Simulation summary

Crystal, Case, Theory, Remark, Result
"near-interfacial V_O in an amorphous HfO2/InGaZn4O7 bilayer, both layers amorphous", "5.5 Å into the amorphous InGaZn4O7 from interface 1, at a site bonded to 1 In + 3 Zn", TASK, one site in one model; the glass itself may hold the carrier; a nearby site is lower; a lower state of another sort isn't counted; not converged with the cell's size; a lower structure may be missing; the same calculation in HSE06 missed its lab check, "trap energy E_T − E_V for the +2/0 transition, with respect to the a-InGaZn4O7 valence band 1.56 eV"
"near-interfacial V_O in an amorphous Al2O3/InGaZn4O7 bilayer, both layers amorphous", "1.4 Å into the amorphous InGaZn4O7 from interface 2, at a site bonded to 2 In + 2 Zn", HISS, one site in one model; a metastable level in HSE06; the glass itself may hold the carrier; the same calculation in HSE06 missed its lab check, "trap energy E_T − E_V for the +1/0 transition, with respect to the a-InGaZn4O7 valence band 2.59 eV"